DFT results

crystal & case & method & remark & incorporation energy relative to an isolated Li atom [eV] \\
\hline
single Li impurity in porous organosilicate glass (SiCOH) with methyl groups numbering two-thirds of the Si atoms & charge state q = +1, electron chemical potential at midgap, average over the cells' most stable sites & HSE06 on r²SCAN geometries & not checked against measurements; the glass is a bond-switching model & -3.20 \\